First-principles data

[PBE] Mg3HgO4 [Cmmm]: lowest optical phonon frequency at Γ (imaginary shown as negative) = 94.70 cm⁻¹
[PBEsol] WMo2 [Fmmm]: volume per atom = 15 Å³/atom
[r²SCAN] NiTi2 [Fm-3m]: density of states within about 0.2 eV of the Fermi energy = 1.575 states/eV per atom, average electron speed at the Fermi level = 2.033 10⁵ m/s
[MACE-MPA-0 (machine-learned potential)] ZrTiGe2 [Pmma], +2% (001) biaxial strain (remark: doubtful): energy difference ΔE with respect to the unstrained lattice = 11.48 meV atom⁻¹, average in-plane normal stress (+ tensile, − compressive) = 4.826 GPa
[EAM (force field)] Au4Ag [C2/m], +0.5% [010] uniaxial strain: energy difference ΔE with respect to the unstrained lattice = 0.114 meV atom⁻¹, uniaxial stress (tension positive) = 0.429 GPa
[PBEsol] Pb2ZrTiO6 (PZT 50/50) [P4/mmm]: theoretical energy band gap = 2.2 eV
[PBE] MnS [P63/mmc], -1.2% uniaxial strain along [0001] (remark: doubtful): density of states within about 0.2 eV of the Fermi energy = 0.075 states/eV per atom
[PBEsol] PbHfO3 (lead hafnate) [I4/m], +1% (001) biaxial strain: strain component in the direction normal to (001) = -0.309 %